C8H6BrN3O2 (P-1, No. 2), (001) plane strained biaxially by -2.4%; HSE06+D3(BJ); calculated band gap E_g 3.91 eV
Ge3Si2C3 (P-6m2, No. 187); DFT (LDA); calculated band gap E_g 0.18 eV
Lu9Al3SO2 (P-3m1, No. 164); AM05; calculated band gap E_g 0.00 eV
La4Ni6Pt2SiGe7 (I-42m, No. 121); DFT-HSE06; D(E) averaged from about 0.4 eV below to about 0.4 eV above E_F 0.438 states/eV per atom
HfC (hafnium monocarbide) (Fm-3m, No. 225), cell parameters taken from TiC; LDA (VWN)+SOC; D(E) averaged from about 0.2 eV below to about 0.2 eV above E_F 0.114 states/eV per atom
WRu2Ni (P4/mmm); DFT-PBEsol; C13 261.7 GPa; C33 453.5 GPa; C44 215.0 GPa; Hill-averaged Poisson ratio 0.278; longitudinal wave speed c_L in a polycrystal 6.200 km/s; transverse sound velocity v_t of the polycrystalline aggregate 3.437 km/s
Mo2Al3 (I4/mmm, No. 139), (001) plane strained biaxially by -1.2%; HISS; D(E) averaged from about 0.2 eV below to about 0.2 eV above E_F 0.270 states/eV per atom; E(ε) − E(0) 4.509 meV per atom; mean in-plane stress (negative in compression) -4.176 GPa
Mn3Sn (Pm-3n), on the lattice of V3Sn; DFT-HSE06; total magnetic moment per atom 2.86 μ_B/atom
CoIrGe2 (P21, No. 4); optB88-vdW; D(E) averaged from about 0.2 eV below to about 0.2 eV above E_F 0.381 states/eV per atom
Ga2NSb (P3m1, No. 156), [1-100]–[0001] shear strain: +4.5%; HSEsol; calculated band gap E_g 0.00 eV
HfV3O6 (R-3, No. 148), (0001) plane strained biaxially by -0.8%; PET-MAD-S 1.6 (machine-learned potential); average volume per atom 12.0 Å^3/atom
Ta2Ir5RuGe4 (I4/mmm, No. 139), (001) plane strained biaxially by +1.6%; DFT-HSE06; average volume per atom 14.7 Å^3/atom